crystal; symmetry; method; result
At1 Br4 Rb1; C2/c; r2SCAN+rVV10; "Rb-site Vzz 2.20 ×10²¹ V/m²; Rb quadrupolar asymmetry parameter ηQ 0.75; size of the Rb NMR quadrupolar coupling CQ 7.10 MHz; highest Rb NQR frequency 3.87 MHz; At-site Vzz -359 ×10²¹ V/m²; At quadrupolar asymmetry parameter ηQ 0.01"
Na1 O5 P1 V1; P2₁/c; r2SCAN+U; "Na-site Vzz 1.40 ×10²¹ V/m²; Na quadrupolar asymmetry parameter ηQ 0.48; size of the Na NMR quadrupolar coupling CQ 3.53 MHz; highest Na NQR frequency 1.83 MHz; V-site Vzz 1.04 ×10²¹ V/m²; V quadrupolar asymmetry parameter ηQ 0.68"
Cu1 Ga2 La1; Cmmm; r2SCAN; "La-site Vzz 2.90 ×10²¹ V/m²; La quadrupolar asymmetry parameter ηQ 0.38; size of the La NMR quadrupolar coupling CQ 14.4 MHz; highest La NQR frequency 3.05 MHz; Cu-site Vzz -1.19 ×10²¹ V/m²; Cu quadrupolar asymmetry parameter ηQ 0.08"
Al2 Ga2 Y1; I4/mmm; r2SCAN; "Al-site Vzz -0.78 ×10²¹ V/m²; Al quadrupolar asymmetry parameter ηQ 0.00; size of the Al NMR quadrupolar coupling CQ 2.77 MHz; highest Al NQR frequency 0.831 MHz"
P3 Pd2 Sr1; P2₁/c; r2SCAN; "Sr-site Vzz -8.94 ×10²¹ V/m²; Sr quadrupolar asymmetry parameter ηQ 0.45; size of the Sr NMR quadrupolar coupling CQ 65.9 MHz; highest Sr NQR frequency 10.8 MHz"
Al4 Ir1 Ni1 Y2; Amm2; r2SCAN; "Ni-site Vzz 2.49 ×10²¹ V/m²; Ni quadrupolar asymmetry parameter ηQ 0.40; size of the Ni NMR quadrupolar coupling CQ 9.75 MHz; highest Ni NQR frequency 5.01 MHz"
Ca3CdBr8; R-3m; r2SCAN+rVV10; "Cd-site Vzz 2.69 ×10²¹ V/m²; Cd quadrupolar asymmetry parameter ηQ 0.00"
Ge2 La1 Pt3; P6₃/mmc; r2SCAN; "La-site Vzz -3.35 ×10²¹ V/m²; La quadrupolar asymmetry parameter ηQ 0.00; size of the La NMR quadrupolar coupling CQ 16.7 MHz; highest La NQR frequency 3.57 MHz; Ge-site Vzz 4.62 ×10²¹ V/m²; Ge quadrupolar asymmetry parameter ηQ 0.00"
Mg1 Ni5 Sc4; P4/mmm; r2SCAN; Mg-site Vzz 0.02 ×10²¹ V/m²
C2 Mo1 Sc1; R-3m; r2SCAN; "Sc-site Vzz 0.90 ×10²¹ V/m²; Sc quadrupolar asymmetry parameter ηQ 0.00; size of the Sc NMR quadrupolar coupling CQ 4.80 MHz; highest Sc NQR frequency 1.03 MHz; Mo-site Vzz -8.76 ×10²¹ V/m²; Mo quadrupolar asymmetry parameter ηQ 0.00"
La1 O1 Ru1 Sb1; P4/nmm; r2SCAN; "O-site Vzz 0.07 ×10²¹ V/m²; O quadrupolar asymmetry parameter ηQ 0.00; size of the O NMR quadrupolar coupling CQ 0.042 MHz; highest O NQR frequency 0.012 MHz"
TlCu(CO3)(OH); P63/m; r2SCAN+U+rVV10; "H-site Vzz 4.43 ×10²¹ V/m²; H quadrupolar asymmetry parameter ηQ 0.01; size of the H NMR quadrupolar coupling CQ 0.306 MHz; highest H NQR frequency 0.230 MHz; C-site Vzz 2.68 ×10²¹ V/m²; C quadrupolar asymmetry parameter ηQ 0.32"
Ca2Pd2Pt; Immm; r2SCAN; "Ca-site Vzz -2.08 ×10²¹ V/m²; Ca quadrupolar asymmetry parameter ηQ 0.10; size of the Ca NMR quadrupolar coupling CQ 2.06 MHz; highest Ca NQR frequency 0.440 MHz; Pd-site Vzz 11.4 ×10²¹ V/m²; Pd quadrupolar asymmetry parameter ηQ 0.29"
Mg1 Ni8 Zr3; R3m; r2SCAN; "Mg-site Vzz 0.04 ×10²¹ V/m²; Mg quadrupolar asymmetry parameter ηQ 0.00; size of the Mg NMR quadrupolar coupling CQ 0.205 MHz; highest Mg NQR frequency 0.062 MHz"
double perovskite Ba₂CaReO₆; Fm-3m; r2SCAN; "Ba-site Vzz 0.00 ×10²¹ V/m²; Ca-site Vzz 0.00 ×10²¹ V/m²; Re-site Vzz 0.00 ×10²¹ V/m²; O-site Vzz 1.20 ×10²¹ V/m²; O quadrupolar asymmetry parameter ηQ 0.00; size of the O NMR quadrupolar coupling CQ 0.744 MHz"
C₅H₇AgO₂; P2₁/c; r2SCAN+rVV10; "Ag-site Vzz -11.3 ×10²¹ V/m²; Ag quadrupolar asymmetry parameter ηQ 0.34"
YCo2Sb2; I4/mmm; r2SCAN; "Sb-site Vzz 18.3 ×10²¹ V/m²; Sb quadrupolar asymmetry parameter ηQ 0.00; size of the Sb NMR quadrupolar coupling CQ 240 MHz; highest Sb NQR frequency 72.1 MHz"
Au1 Ni1 Pt4; P4/mmm; r2SCAN; "Ni-site Vzz 3.02 ×10²¹ V/m²; Ni quadrupolar asymmetry parameter ηQ 0.00; size of the Ni NMR quadrupolar coupling CQ 11.8 MHz; highest Ni NQR frequency 5.91 MHz"
As1 C2 Nb4 Sn1; P-6m2; r2SCAN; "Sn-site Vzz -26.4 ×10²¹ V/m²; Sn quadrupolar asymmetry parameter ηQ 0.00; C-site Vzz 0.20 ×10²¹ V/m²; C quadrupolar asymmetry parameter ηQ 0.00; As-site Vzz -4.17 ×10²¹ V/m²; As quadrupolar asymmetry parameter ηQ 0.00"
Na1 S1 Se1 Ta1; P6₃mc; r2SCAN; "Na-site Vzz -0.87 ×10²¹ V/m²; Na quadrupolar asymmetry parameter ηQ 0.00; size of the Na NMR quadrupolar coupling CQ 2.18 MHz; highest Na NQR frequency 1.09 MHz; Ta-site Vzz -8.13 ×10²¹ V/m²; Ta quadrupolar asymmetry parameter ηQ 0.00"
La4 Se5 Sr1; I4/mmm; r2SCAN+rVV10; "Sr-site Vzz 1.34 ×10²¹ V/m²; Sr quadrupolar asymmetry parameter ηQ 0.00; size of the Sr NMR quadrupolar coupling CQ 9.91 MHz; highest Sr NQR frequency 1.65 MHz"
MoCo2Ru; P4/mmm; r2SCAN; "Mo-site Vzz 0.71 ×10²¹ V/m²; Mo quadrupolar asymmetry parameter ηQ 0.00; size of the Mo NMR quadrupolar coupling CQ 0.380 MHz; highest Mo NQR frequency 0.114 MHz; Co-site Vzz -1.11 ×10²¹ V/m²; Co quadrupolar asymmetry parameter ηQ 0.88"
Na2 Pu2 Se6 Ti1; C2/m; r2SCAN+rVV10; "Na-site Vzz -0.23 ×10²¹ V/m²; Na quadrupolar asymmetry parameter ηQ 0.00; size of the Na NMR quadrupolar coupling CQ 0.573 MHz; highest Na NQR frequency 0.286 MHz; Ti-site Vzz -1.50 ×10²¹ V/m²; Ti quadrupolar asymmetry parameter ηQ 0.80"
Co1 Mn3 W2; R-3m; r2SCAN; "Co-site Vzz -0.96 ×10²¹ V/m²; Co quadrupolar asymmetry parameter ηQ 0.16; size of the Co NMR quadrupolar coupling CQ 9.77 MHz; highest Co NQR frequency 2.09 MHz"
Br1 F6 Rb1; R-3m; r2SCAN; "Rb-site Vzz 1.06 ×10²¹ V/m²; Rb quadrupolar asymmetry parameter ηQ 0.00; size of the Rb NMR quadrupolar coupling CQ 3.42 MHz; highest Rb NQR frequency 1.71 MHz; Br-site Vzz 1.01 ×10²¹ V/m²; Br quadrupolar asymmetry parameter ηQ 0.00"
Br5 Fe1 Na1 Tl1; C2/c; r2SCAN+U+rVV10; "Na-site Vzz -1.92 ×10²¹ V/m²; Na quadrupolar asymmetry parameter ηQ 0.06; size of the Na NMR quadrupolar coupling CQ 4.83 MHz; highest Na NQR frequency 2.42 MHz; Tl-site Vzz -21.2 ×10²¹ V/m²; Tl quadrupolar asymmetry parameter ηQ 0.50"
KNaF2; R-3m; r2SCAN; "K-site Vzz -2.69 ×10²¹ V/m²; K quadrupolar asymmetry parameter ηQ 0.00; size of the K NMR quadrupolar coupling CQ 3.92 MHz; highest K NQR frequency 1.96 MHz; Na-site Vzz 0.66 ×10²¹ V/m²; Na quadrupolar asymmetry parameter ηQ 0.00"
K1 O2 Tb1; R-3m; r2SCAN; "K-site Vzz -3.84 ×10²¹ V/m²; K quadrupolar asymmetry parameter ηQ 0.00; size of the K NMR quadrupolar coupling CQ 5.60 MHz; highest K NQR frequency 2.80 MHz; O-site Vzz 0.38 ×10²¹ V/m²; O quadrupolar asymmetry parameter ηQ 0.00"
Ca4 La1 Mg5; P4/mmm; r2SCAN; "La-site Vzz -1.18 ×10²¹ V/m²; La quadrupolar asymmetry parameter ηQ 0.00; size of the La NMR quadrupolar coupling CQ 5.88 MHz; highest La NQR frequency 1.26 MHz"
Ag2 F6 K1 Y1; R3; r2SCAN; "K-site Vzz 1.14 ×10²¹ V/m²; K quadrupolar asymmetry parameter ηQ 0.00; size of the K NMR quadrupolar coupling CQ 1.67 MHz; highest K NQR frequency 0.833 MHz; Y-site Vzz 2.37 ×10²¹ V/m²; Y quadrupolar asymmetry parameter ηQ 0.00"
Au1 In1 Pt1 Sr1; R3m; r2SCAN; "Sr-site Vzz -5.64 ×10²¹ V/m²; Sr quadrupolar asymmetry parameter ηQ 0.00; size of the Sr NMR quadrupolar coupling CQ 41.6 MHz; highest Sr NQR frequency 6.93 MHz; In-site Vzz 21.5 ×10²¹ V/m²; In quadrupolar asymmetry parameter ηQ 0.00"
La1 Ni3 Si2; P6₃/mmc; r2SCAN; "La-site Vzz -7.75 ×10²¹ V/m²; La quadrupolar asymmetry parameter ηQ 0.00; size of the La NMR quadrupolar coupling CQ 38.6 MHz; highest La NQR frequency 8.27 MHz; Si-site Vzz 0.50 ×10²¹ V/m²; Si quadrupolar asymmetry parameter ηQ 0.00"